Simulation summary

When a pair made of substitutional Ge on the Y site and substitutional Ca on the Y site in cubic yttria (charge-state-specific ground-state geometry) is calculated with DD-r²SCAN (remark: not checked against measurements), the defect relaxation volume in charge state +1 at EF = E_VBM is -6.5 Å³ and the defect relaxation volume in charge state +1 at EF = E_CBM is -1.9 Å³.
When the gas-phase abstraction Ni(Me-amd)2 + H → Ni(CH3NC(CH3)NCH2)(Me-amd) + H2 (Me-amd: N,N'-dimethylacetamidinate) is calculated with ωB97X-D3(BJ) (remark: spin-contaminated), the ΔrS(298 K, 1 bar) is 30.8 J/(mol K) and the zero-point energy correction to the reaction enthalpy is -7.8 kJ/mol.
When an O dangling bond (backed by one Si) with added OH near the interface of SiO2 on Si0.75Ge0.25(001) strained to Si (at a depth of 5.4 Å in amorphous SiO2 from interface 1) is calculated with DFT-HSE06 (remark: one site in one model; the site was built around H, so may be tight; a lower structure may be missing; not checked against measurements), the ΔEb (positive if bound) relative to a free OH radical for EF = E_VBM(Si0.75Ge0.25) is 1.75 eV, the Eb relative to an isolated OH radical (positive if bound), EF at midgap of Si0.75Ge0.25 is 1.30 eV and the Eb(OH) relative to the isolated OH radical, Eb > 0 if bound, EF = EC of Si0.75Ge0.25 is 0.84 eV.
When substitutional P on the N site in orthorhombic disilicon dinitride oxide in #36 is calculated with r²SCAN with HSE06 band edges (remark: the host's gap may be too narrow), the (0/+) level relative to the valence band maximum is 0.93 eV and the (0/+) level's depth below the conduction band minimum is 5.69 eV.
When an Al atom (bonded to 1 H at 1.69 Å and 3 O at 1.77 to 1.78 Å; bonded to the added H; 0.5 Å into the amorphous Al2O3 from the interface) at an O vacancy with added 2 H (charge +2; 0.6 Å into the amorphous Al2O3 from the interface) in a stack of amorphous Al2O3 on β-Ga2O3(-201) is calculated with HSE06 ΔSCF (remark: atoms' shifts narrowly missed their lab check; one small model of the interface; the glass has partly ordered; atoms move off their sites; the frozen core made Al's shifts 12% off in test molecules), the Al 2p core-electron binding energy shift (ΔCEBE), zeroed at the interior average of the amorphous Al2O3 film without the defect is 0.75 eV.
We ran DFT-r2SCAN on an excess Y atom in non-crystalline In2O3 (midgap Fermi level) (remark: not checked against measurements; a learned potential made the glass) and found that its thermodynamically stable charge state is 3 e.
We ran DFT-r2SCAN on substitutional Tc on the Cd site in zinc-blende cadmium telluride in #216 (total spin moment of 4 μB in the +1 charge state and 5 μB in the 0 charge state) (remark: the spin is unsure) and found that its configuration coordinate displacement ΔQ for the +1/0 transition is 6.01 amu^½ Å and its largest atom displacement on changing charge state, +1/0 is 0.17 angstrom.
We ran r²SCAN+rVV10 on NH3 substituting for S in freestanding monolayer 2H-WS2 (remark: the same atoms are lower as another defect; a lower bound, as the guest's own compounds aren't counted; not checked against measurements) and found that its E_form (neutral), W-rich, N from N2(g) and H from H2(g) is 0.77 eV and its E_form (neutral), S-rich, N from N2(g) and H from H2(g) is 2.05 eV.
We ran r²SCAN+rVV10 on the reaction Zr(CH3)* + 3 F* → Zr vacancy + ZrF3(CH3)(g) at a top Zr atom (originally bonded to 6 F; already out on the surface, 6.4 Å from its lattice site) on ZrO2(-111) (monoclinic, fluorinated surface, 18.0 F/nm²) (on a reconstructed surface, cell area 1.33 nm²) (remark: not checked against measurements; includes a rearrangement of the surface; the surface has many rebuilt forms, and lower ones may exist; the surface is metastable, as it has a lower form) and found that its desorption energy of the volatile etch product is 2.56 eV.
We ran DFT (LDA) on WSSe bilayer undergoing AbA BcB → AbA CaC interlayer sliding, layers Se-W-S (lower) and S-W-Se (upper) counted from the bottom (biaxial strain of -2%, stacking sequence read from the bottom up, capital letters denote anions) (remark: the same calculation in r2SCAN+rVV10 missed its lab check) and found that its shear domain-wall width w from the Frenkel-Kontorova (FK) model is 4.10 nm.
When a pair made of an O-site vacancy and substitutional Zr on the Si site in low quartz (silicon dioxide) (total spin moment of 0 μB in the 0 charge state and 1 μB in the -1 charge state) is calculated with HISS + one-dimensional multiphonon theory with HSE06 coupling (remark: from an extrapolated curve; such values missed their lab check badly, and real capture can be far faster), the direct multiphonon-emission cross section for conduction-band electron capture at 300 K, q = 0 is 4e-16 cm².
When the reaction O-H* + O-Ta(NMe2)4* → (O)2Ta(NMe2)3* + HNMe2 (later ligand exchange; following O-H* + Ta(NMe2)5 → O-Ta(NMe2)4* + HNMe2; the grafted Ta is bonded to one O of the surface) on hydroxylated Al2O3(0001) of the α phase, with 15.3 bridging OH groups per nm² (A_cell = 1.37 nm²) is calculated with r²SCAN+rVV10, the post-reaction HOMO level of the slab relative to E_vac (any gaseous by-product removed) is -4.64 eV, the vacuum-aligned lowest empty level of the slab after reaction and purge of any gaseous product is -1.23 eV and the reaction-induced change in the cell's outward surface dipole, with any gaseous byproduct removed, relative to the surface before the step is -0.11 e Å.